Q: What does PBEsol give for Mn at the Σ5 (310)[001] symmetric tilt grain boundary in fcc Cu (1.24 solute atoms per nm²) (remark: the same calculation in r2SCAN missed its lab check)?
A: The lowest segregation energy E_seg,min with respect to the most stable solute site in bulk Cu (negative if bound) is -0.39 eV.